Computed values

Formula & Symmetry & Functional & ω_p [eV] & Fermi-surface rms average of v_F [×10⁵ m/s] & λ × ρ_0 [×10⁻¹⁶ Ω m²] & Lowest Drude plasma frequency [eV] & Largest intraband plasma frequency [eV] & ρ_0λ along the best axis [×10⁻¹⁶ Ω m²] \\
\hline
Fr2Al2Sb3 & C2/m & r²SCAN+rVV10 & 1.59 & 4.04 & 84.0 & 0.31 & 2.67 & 30.7 \\
Rb5Au4 & P21/c, No. 14 & DFT-r2SCAN & 1.44 & 2.50 & 63.6 & 1.11 & 1.72 & 47.4 \\
TaRhAu2 & Pmma & DFT-r2SCAN & 3.45 & 5.19 & 23.3 & 1.43 & 4.28 & 14.8 \\
Hf4SnSi & P4/mcc, No. 124 & DFT-r2SCAN & 3.22 & 4.72 & 24.1 & 2.59 & 4.22 & 15.1 \\
YRh4Ge6 & I-42m, No. 121 & DFT-r2SCAN & 2.94 & 4.31 & 26.5 & 1.37 & 3.47 & 19.5 \\
Au2InSb & R-3m & DFT-r2SCAN & 8.42 & 11.7 & 8.46 & 8.35 & 8.45 & 8.37 \\
YRh4B4 & P42/n, No. 86 & DFT-r2SCAN & 2.32 & 3.27 & 31.7 & 1.88 & 3.00 & 20.1 \\
SrAuIn & P-62m, No. 189 & DFT-r2SCAN & 4.26 & 6.00 & 17.9 & 3.97 & 4.78 & 13.5 \\
La4GeTe3 & Cmmm, No. 65 & r²SCAN+rVV10 & 3.12 & 5.34 & 28.2 & 3.09 & 3.14 & 27.2 \\
SmCrB4 & Pbam, No. 55 & DFT-r2SCAN & 0.94 & 2.72 & 156 & 0.78 & 1.10 & 119 \\
RbAg2(CO3)2 & P-1, No. 2 & DFT-r2SCAN & 1.44 & 2.44 & 58.4 & 0.11 & 2.46 & 20.0 \\
Sr2Pd3Sn4 & Fmmm & DFT-r2SCAN & 3.81 & 5.27 & 19.0 & 3.46 & 4.32 & 15.3 \\
MgRh4Zn2Al & P4/mmm, No. 123 & DFT-r2SCAN & 6.33 & 7.45 & 9.46 & 6.26 & 6.37 & 9.27 \\
K3Cu2Br2Cl5 & I4/mmm, No. 139 & r²SCAN+U+rVV10 & 1.92 & 4.49 & 62.5 & 0.12 & 2.35 & 41.7 \\
Ti5In2Bi & I4/mmm, No. 139 & DFT-r2SCAN & 1.97 & 2.06 & 28.1 & 1.57 & 2.14 & 24.0 \\
La8CuAl2 & C2/m, No. 12 & DFT-r2SCAN & 2.12 & 2.51 & 29.7 & 1.91 & 2.37 & 25.4 \\